formula	space group	case	method	result
Ba2Ni2Sn	C2/c, monoclinic	-	DFT-PBEsol	elastic Debye temperature 195.9 K
Ge2Bi2Se5	-	sheet	sX-LDA	calculated smallest direct gap 1.021 eV
Li2V2Se3S	P3m1	-	optB88-vdW	electron effective mass 1.02 m_e
FePb	P6/mmm	spins parallel	AM05	density of states within about 0.2 eV of the Fermi level 0.813 states/eV per atom; spin polarisation near the Fermi level -24.09 %; largest spin moment on one atom 2.218 μB